Calculated properties

Y2LuScO6 (P21/c), (010) surface, 5.5 Å film by r2SCAN => ionisation energy 5.79 eV
Mn3Ir (Pm-3m), (111) surface, 6.2 Å film by PBEsol (remark: doubtful: the cells may be in different spin or electronic states, so their differences needn't come from the stated change) => net magnetic moment μ 0.51 μB per atom
monoclinic HfTa2Te6 (C2/m) by rev-vdW-DF2 => density of states within about 0.4 eV of the Fermi energy 0.534 states/eV per atom
(10-10) hexagonal TiNb2C surface (P6_3/mmc), 5.3 Å film by r2SCAN => density of states within about 0.2 eV of the Fermi energy 0.797 states/eV per atom
CdInGaSiAs4 (I-4) by PBEsol (remark: doubtful: the gap is so narrow that the bands may be inverted) => conduction-band effective mass 0.02 mₑ
orthorhombic Mn2CoNi3Au2N (Fmm2) by PBEsol => crystal density 11.87 g/cm³, mean distance to the closest neighbouring atom 2.077 Å, unit cell dimension a 7.370 Å, b lattice parameter 7.626 Å, c lattice constant 7.496 Å, average Ni nearest-neighbor distance 1.945 Å
(001) monoclinic NbO2 surface (P2_1/c), 10.1 Å film by HSE06 (remark: doubtful: this k-mesh is coarse for a metal) => CBM depth below vacuum 3.86 eV
orthorhombic Hf3GaO (Cmcm) by r2SCAN => atomic volume 16.2 Å³ per atom